Calculations on SiHMe3 adsorbed on bare In0.5Ga0.5As(110) (associative (non-dissociative) adsorption at 0.69 nm⁻²) with r2SCAN+rVV10 (remark: the alloy is an ordered stand-in) yield a shortest bond from adsorbate H to surface In of 2.14 Å, a largest change in Si-H bond length on adsorption of 0.043 Å and a largest change in Si-C bond length on adsorption of -0.010 Å.